Simulation summary

Q: What does GGA-PBEsol give for monoclinic WSi3O8 (C2) (remark: doubtful: a missing or small moment may come from starting with too little spin, or none)?
A: The average distance from the W site to its 4 nearest neighbors is 1.870 Å.